| crystal | system | theory | remark | result |
|---|---|---|---|---|
| free-standing (111) slab of polar orthorhombic (Pca21) HfO2 with 5 cation layers | polar axis c, at -1.5% biaxial strain, with 1 × (OH⁻ added on the positive face and H⁺ added on the negative face) per 44 Å² cell | r²SCAN on r²SCAN+rVV10 geometries | not checked against measurements | γ_surf (mean of both faces, relative to the equally strained crystal and free H2O at 0 K) 0.96 J/m^2; energy relative to the bulk monoclinic (P21/c) phase without strain and free H2O at 0 K 350.4 meV per cation; energy of the equally strained parent crystal relative to the unstrained bulk monoclinic (P21/c) phase 88.7 meV per cation; H2O uptake energy of the bare film, normalised to the number of charge pairs placed on its faces (negative if favourable) -2.584 eV |
| slab model of the monoclinic Hf0.5Zr0.5O2 (111) surface (P21/c, free-standing, 5 cation layers) | Hf and Zr in alternate planes, at -3% biaxial strain, bare | r²SCAN on r²SCAN+rVV10 geometries | not checked against measurements | γ_surf (mean of both faces, relative to the equally strained crystal) 1.29 J/m^2; total energy minus that of the strain-free bulk P21/c structure 453.1 meV per cation; energy of the equally strained parent crystal relative to the unstrained bulk monoclinic (P21/c) phase 82.5 meV per cation; magnitude of the vacuum potential step across the slab 0.04 eV |